First-principles data

compound, case, method, remark, through-thickness strain in the middle of the film relative to bulk strained to the same in-plane lattice [%]
"FE KNbO3 (tetragonal, P4mm, (001) orientation) between the Ru-terminated faces of two RuAl(001) electrodes shorted together", "16 cation layers, NbO2 below, KO above, CsCl-type RuAl lattice-matched to the film, abrupt interfaces, monodomain, polarization oriented toward the top interface", r²SCAN+rVV10, not checked against measurements; the electrode is strained by up to 5.8%, -0.9
a shorted capacitor of wurtzite Zn0.67Mg0.33O (0001) between Zr-ended ZrB2(0001) electrodes, "8 cation planes thick, ordered alloy with zigzag chains of the rarer cation, AlB2-type ZrB2 strained to fit the film, single domain", r²SCAN+rVV10, not checked against measurements; an interface reacted, 0.4